freestanding HfO₂ membrane with (110) faces and 6 cation layers, derived from the tetragonal P42/nmc polymorph, hkl for a 3.6 × 3.6 × 5.2 Å cell, 2 O_ads (peroxo) per 26 Å² cell per side
functional: r2SCAN+rVV10
remark: not checked against measurements
mean bond length of peroxide O bound to 2 cations (at the surface): 2.30 Å
mean Bader charge of peroxide O bound to 2 cations (at the surface): -0.69 e